We ran r2SCAN+rVV10 on Co_5 supported on the 0.25 ML (2×2) phase of hcp-bound O on Ru(0001) (remark: the slab's magnetism may be an artefact; this method missed its lab check; reactions weren't searched for, so a lower one may exist) and found that its ΔE (surface-bond-breaking vs lowest-energy intact configuration) is -1.14 eV. When Mg(Si) in α-quartz silicon(IV) oxide (net spin 1 μB at charge +1 and 0 μB at charge 0) is calculated with DFT-HSE06 (remark: it has rearranged away from the named sites; the same atoms are lower as another defect), the ΔQ in the one-dimensional configuration coordinate diagram (+1/0) is 3.32 amu^½ Å and the peak atomic displacement for the +1/0 charge-state pair is 0.39 Å. We ran DFT-r2SCAN on 1/3[21̄1̄0](0001) slip in germanium (Ge) [No. 194] (in the shuffle set) (remark: not checked against measurements) and found that its unstable stacking energy, atoms relaxed only perpendicular to the fault plane is 1497 mJ/m², its fractional slip displacement at the energy maximum, relaxed only along the plane normal is 0.5 and its theoretical shear strength from the maximum slope of the γ-surface slip path, with relaxation only perpendicular to the slip plane is 13.16 GPa. We ran HSE06-D3//r2SCAN+rVV10 on SiMe3(NMe2) adsorbed on bare wurtzite ZnO(10-10) (coverage 0.75 per nm², intact) (remark: not checked against measurements) and found that its E_ads (negative for stable adsorption) is -1.63 eV. We ran LAK on r2SCAN geometries on an O atom (bonded to 1 In, 1 Ga and 1 Zn; to 1 In, 2 Ga and 1 Zn without the defect; 3.69 Å from the defect) at interstitial H (charge -1; as H on metal; nearest metals Zn at 1.6 Å, In at 1.8 Å, In at 3.4 Å, In at 3.4 Å and Zn at 3.4 Å) in a-InGaZnO₄ (cooling rate 3 K/ps) (remark: such values missed their lab check; a learned potential made the glass; usually not the lowest form at this charge; includes a lasting rearrangement of the glass) and found that its ¹⁷O quadrupole coupling constant (C_Q) is -2.77 MHz. We ran transition-state theory on rev-vdW-DF2//r2SCAN+rVV10 on the reaction MoO2Cl2 → MoOCl2* + O* at a full inhibitor layer of pivalic acid (bound by tBuCOOH → C5H9O* + O* + ½ H2; 2.6 per nm²) on clean molybdenum (110) surface (1.54 nm² cell, gas at 10 Pa) (remark: not checked against measurements; from a constrained structure, not a true saddle; the inhibitors move aside, over an unknown barrier; the rate leaves out the wait in a deeper state, so may be far too fast; the top may be a constrained point on the way into the layer; with estimated vibrations) and found that its k_B T² d ln k/dT for the reaction from the adsorbed state at 400 °C is 0.45 eV, its log10 of the first-order rate constant for reaction of the adsorbed species, in s⁻¹, at 400 °C is 8.8, its log10 of the back-reaction rate constant in s⁻¹ at 400 °C is -2.8 and its log10 of the reaction probability per surface collision at 400 °C is -6.1. We ran harmonic transition-state theory on RPBE//rev-vdW-DF2 on H loss from SiH₄* to form SiH₃* and H* on the Si-terminated (111) facet of C54-type TiSi₂ already bearing 8.8 Br adatoms per nm² (1.36 nm² cell) (remark: the surface itself rearranges; the layer rearranges into a lower form than its reference; the layer has a lower arrangement that the search missed; the barrier may be too high, as the path starts above the reactants' lowest state; counts from the reactant's rearranged layer; the top may be too high, as its layer is in a higher form than the reactant's; the search may have missed a lower arrangement of the layer; may include a further rebuilding of the surface; the layer is metastable; the reactant is unbound in this method, so this means little) and found that its log10 of the forward rate coefficient in s⁻¹ at 200 °C is -11.9, its log10 of the forward rate coefficient in s⁻¹ at 300 °C is -8.0 and its log10 of the forward rate coefficient in s⁻¹ at 400 °C is -5.2. We ran r2SCAN+rVV10 on monoclinic (P21/c) ZrO2 with Ce on 6.25% of the cation sites (clamped to the polar phase's (111) plane at +3% biaxial strain, in its own lowest orientation, one quasi-random Zr30Ce2O64 cell) (remark: not checked against measurements) and found that its film energy relative to the polar orthorhombic phase (Pca2_1) film is -37.2 meV per formula unit. We ran DFT-r2SCAN on B on Si's site next to interstitial H in diamond cubic Si [Fd-3m] (charge 0, C3v symmetry, atom: the defect's H, with 1 B and 1 Si as neighbours) and found that its ∠B–H–Si is 178 °. We ran rev-vdW-DF2 on the reaction TaF5* → TaF4* + F* on N-terminated ε-TaN(10-11) (remark: this method puts whole depositions too far uphill) and found that its ΔE_rxn (species adsorbed separately) is -1.03 eV. When the gas-phase abstraction Co(acac)2 + H → Co(CH3C(O)CHC(CH2)O)(acac) + H2 (acac: acetylacetonate) is calculated with PBE0-D3(BJ)//ωB97X-D3(BJ) (remark: the same calculation in ωB97M-V missed its lab check on transition metals' reaction enthalpies), the Δ_rH(298 K) is -37.8 kJ mol⁻¹. We ran DFT-r2SCAN on an In atom (bonded to 6 O at 2.09 to 2.27 Å) in In₂O₃ in the amorphous phase (defect-free, quenched sample 4) (remark: such values missed their lab check, which had only other elements; a learned potential made the glass) and found that its quadrupole coupling constant C_Q of ¹¹⁵In is 178 MHz and its asymmetry parameter of the nuclear quadrupole interaction is 0.06. We ran LDA on r2SCAN+rVV10 geometries on a t-HfO₂ (101) slab in vacuum (P42/nmc, 6 cation layers) (indexed on a 3.6 × 3.6 × 5.2 Å cell, bare, doped with 1 Ce for Hf per 45 Å² cell, dopants in the outermost cation layer) (remark: the same calculation in r2SCAN+rVV10 missed its lab check; the doped film is only metastable) and found that its segregation energy from the film's middle (negative if favorable) is -1.139 eV per Ce. We ran RPBE on r2SCAN+rVV10 geometries on Ir adatom on free-standing 1H-MoS₂ monolayer with a θ = 21.8° 5-7 tilt GB featuring Mo-Mo bonds (remark: the same calculation in r2SCAN+rVV10 missed its lab check) and found that its adsorption energy at the most stable site, relative to the isolated atom (positive = bound) is 5.20 eV, its E_TS − E_free atom for penetration through the sheet is -4.04 eV, its ΔE_min (ref. adatom on pristine sheet) is -2.76 eV and its energy of the penetration transition state referenced to the adatom on the pristine sheet is -1.60 eV. We ran HSE06 ΔSCF on r2SCAN geometries on N(Se) in 2H-tungsten(IV) selenide [No. 194] (2H polytype, at the measured lattice, charge -1, atom: Se with 3 W at 2.54 Å and 1 N at 2.85 Å, 2.9 Å from the defect) (remark: such values missed their lab check, which had only other elements) and found that its E_B(Se 3d) − E_B(Se 3d, perfect crystal) is -0.55 eV. When an O atom (bonded to 3 Ga; to 1 In and 2 Ga without the defect; 2.67 Å from the defect) at an O vacancy holding one H (charge -1; as H on metal; the missing O was bonded to 3 Ga; nearest metals Ga at 1.8 Å, Ga at 1.9 Å, Ga at 2.2 Å, Ga at 3.3 Å and Ga at 3.9 Å) in amorphous InGaO_x (In/Ga = 1/5) is calculated with DFT-r2SCAN (remark: such values missed their lab check; a learned potential made the glass; metals trap two of the electrons, and in HSE06 such forms are almost never as stable as charge +1), the ¹⁷O quadrupole coupling constant (C_Q) is 5.45 MHz and the asymmetry parameter of the nuclear quadrupole interaction is 0.11. When aluminum trihydride (AlH₃) [No. 167] is calculated with r2SCAN+rVV10//rev-vdW-DF2 (remark: not checked against measurements), the harmonic formation free energy at 200 °C relative to solid Al and gaseous H₂ at 1 bar is 0.186 eV per atom, the harmonic formation free energy at 300 °C relative to solid Al and gaseous H₂ at 1 bar is 0.239 eV per atom and the harmonic formation free energy at 400 °C relative to solid Al and gaseous H₂ at 1 bar is 0.291 eV per atom. When the complexation of aqueous [Ru(OH)₄(H₂O)₂] by H₂O₂ to form [Ru(HO₂)(OH)₃(H₂O)₂] with loss of H₂O (ligand, in any protonation state: peroxide) is calculated with ωB97M-V/SMD//B3LYP-D4 with no outer waters (remark: not checked against measurements, and ωB97M-V/SMD's mean absolute error on binding constants is 8.1 log units), the log K value for the reaction at 25 °C is 4.3 and the Δ_rG⦵(25 °C) is -24.4 kJ mol⁻¹. We ran RPBE//rev-vdW-DF2 on the reaction CHNH* → CH* + NH* on Al/Sc-terminated Al3Sc(111) (remark: not checked against measurements) and found that its ΔE_rxn (species adsorbed separately) is -0.63 eV. When HF adsorbed on hydroxylated MgO(111), with 13.1 bridging OH per nm² (coverage 1.09 per nm², intact) is calculated with r2SCAN+rVV10 (remark: at best metastable, as a reacted form is lower in r2SCAN+rVV10), the closest H···O hydrogen-bonding contact, adsorbate F-H as donor is 1.39 Å and the largest change in fluorine-hydrogen bond length on adsorption is 0.104 Å. We ran ωB97X-D3(BJ) on gaseous Co(CO)(NO)⁻ (doublet, anion of: carbonyl(nitrosyl)cobalt) and found that its zero-point energy is 0.379 eV, its harmonic wavenumber of the lowest-frequency vibration is 64 cm^-1 and its highest normal-mode frequency (harmonic) is 1931 cm^-1. We ran transition-state theory on optB88-vdW//r2SCAN+rVV10 on (dimethylamino)dimethyl(octyl)silane adsorbed on amorphous Si3N4 with 4.3 NH2 and 4.3 NH per nm² (2.33 nm² cell) (remark: not checked against measurements; one patch of a glass that a learned potential made; the slab has a lower form) and found that its Arrhenius activation energy E_a,des for desorption of the intact molecule, T = 250 °C is 1.23 eV, its log10 of the rate coefficient for molecular desorption in s⁻¹ at 150 °C is 5.5, its log10 of the rate coefficient for molecular desorption in s⁻¹ at 250 °C is 8.3, its log10 of the rate coefficient for molecular desorption in s⁻¹ at 350 °C is 10.2 and its log10 of the rate coefficient for molecular desorption in s⁻¹ at 450 °C is 11.5. We ran DFT-r2SCAN on Si on Ti's site in anatase TiO2 [I41/amd] (remark: this charge state isn't settled) and found that its silicon Bader net charge at a total defect charge of +4 is 3.34 e, its silicon Bader net charge at a total defect charge of +3 is 3.33 e and its silicon Bader net charge at a total defect charge of 0 is 3.34 e. We ran PBE0-D3(BJ)//ωB97X-D3(BJ) on the gas-phase dissociative ionization e⁻ + NiCl2(PH3) → NiCl2 + PH3⁺ + 2 e⁻ (remark: not checked against measurements) and found that its thermochemical threshold at 0 K is 10.58 eV.